Computed values

With RPBE-D3//r2SCAN+rVV10, we obtain for HBr adsorbate on a bare germanium (100) substrate, p(2×2) buckled-dimer surface (coverage 0.78 per nm², reacted: split into Br (on Ge) and H (on Ge), 1 Br-H bond opened) (remark: the same calculation in r2SCAN+rVV10 missed its lab check) a reactive adsorption energy from the gas (negative if exothermic) of -1.73 eV.
With a collision-limit estimate on ωB97M-V//PBE0-D3(BJ), we obtain for the gas-phase reaction HfBr → Hf + Br (remark: not checked against measurements; spin-orbit coupling is treated only roughly) a log10 of an upper bound on the high-pressure rate constant in s⁻¹ (200 °C) of -28.1, a log10 of an upper bound on the high-pressure rate constant in s⁻¹ (300 °C) of -20.7 and a log10 of an upper bound on the high-pressure rate constant in s⁻¹ (400 °C) of -15.4.
With rev-vdW-DF2, we obtain for the band of the O-H stretch of weakly hydrogen-bonded OH bonded to Si (one mode per cell) at the reacting site before the step O-H* + RuCp2 → O-Ru(C5H5)* + CpH on α-cristobalite SiO2(101) with 4.9 single silanols per nm² (1.6 nm² cell) (remark: such values missed their lab check in r2SCAN+rVV10) a harmonic wavenumber of 3540 cm-1.
With r²SCAN, we obtain for a Ga atom (neighbours O at 1.80, 1.82, 1.85 and 1.94 Å; nearest metal Zn at 2.67 Å; 3.08 Å from the defect) at an O vacancy (charge +2; the missing O was bonded to 2 Ga and 1 Zn; nearest metals Zn at 2.6 Å, Ga at 3.0 Å, Zn at 3.1 Å, Ga at 3.1 Å and In at 3.1 Å) in amorphous multicomponent oxide with In, Ga and Zn cations in a mole ratio of 1:1:4 (remark: not checked against measurements; a learned potential made the glass; includes a lasting rearrangement of the glass; without the cell's charged background, about 0.2 eV higher per unit of positive charge; with the core hole its sign may differ) an initial-state Ga 1s binding-energy shift (relative to its element's mean in the defect-free film) of 0.18 eV and an initial-state Ga 1s binding-energy shift (relative to the same atom without the defect) of 0.24 eV.